First-principles data

formula, symmetry, functional, n_∞, ε_∞, real part of the complex refractive index at 589 nm, Δn(λ → ∞), Δn(589 nm), threshold energy for direct absorption of 1 per micrometer [eV]
K₂TcI₄Br₂, #12, r²SCAN+rVV10 shifted to the HSE06 gap, 2.28, 5.19, 2.81, 0.170, 0.568, 2.17
TeS, P1, r²SCAN+rVV10 shifted to the HSE06 gap, 3.38, 11.4, 4.58, 0.688, 0.986, 1.82